At the r2SCAN meta-GGA level, interstitial H near the interface of amorphous ZrO2 on amorphous Al2O3 (1.7 Å into the amorphous Al2O3 from interface 1, bonded to 1 O at charge +1, bonded to 1 Al at charge -1) (remark: one site in one model; a metastable level in HSE06; the H stays a proton, with its electrons on the stack's own atoms; the same calculation in HSE06 missed its lab check) shows a (+1/0) charge transition level above the VBM of amorphous ZrO₂ of 3.83 eV and a (0/-1) charge transition level above the VBM of amorphous ZrO₂ of 2.31 eV.